DFT results

Calculations on MgNbVO2F8 (Cm) with rVV10 (remark: without LO-TO splitting) yield a maximum zone-center phonon frequency (no LO-TO splitting) of 1065 1/cm.